Crystal & Case & Theory & Remark & Result \\
\hline
bare ruthenium(0001) & reaction Ru(chd)(CO)3 → Ru(chd)(CO)2* + CO* (Ru(chd)(CO)3 = tricarbonyl(1,3-cyclohexadiene)ruthenium) at a full inhibitor layer of acetylacetone (enol) (bound by Hacac → C5H7O2* + ½ H2; 2.5 per nm²), supercell area of 1.57 nm² & optB88-vdW//r2SCAN+rVV10 & not checked against measurements; the inhibitors move aside, over an unknown barrier & reaction energy (from the separated reactants to the adsorbed products) -1.64 eV \\
the reaction CH3* → CH2* + H* on Al-terminated RuAl(100) precovered with 7.4 CH3 per nm² & 1.07 nm² cell & RPBE//rev-vdW-DF2 & not checked against measurements; the layer rearranges into a higher form than its reference, and a lower one may exist & reaction energy (each species adsorbed separately) 0.60 eV \\
reaction Co(iPr-amd)* + H* → Co* + HiPr-amd* on Co/Si-terminated CoSi(100) & HiPr-amd: N,N'-diisopropylacetamidine, iPr-amd: N,N'-diisopropylacetamidinate & r2SCAN+rVV10//rev-vdW-DF2 & this method puts whole depositions too far uphill; the energy of spin polarization is rev-vdW-DF2's; the slab's lower magnetic state isn't used & reaction energy (each species adsorbed separately) 0.79 eV \\
otherwise hydrogen-terminated 4H-SiC(0001) surface with steps one bilayer high & reaction CH3* + H* → CH4(g) (recombinative desorption) at two neighbouring atoms of a step's edge (C-CH3 and C-H), surface supercell of 2.62 nm² & r2SCAN+rVV10 & not checked against measurements & reaction energy (to the separated products) 2.93 eV \\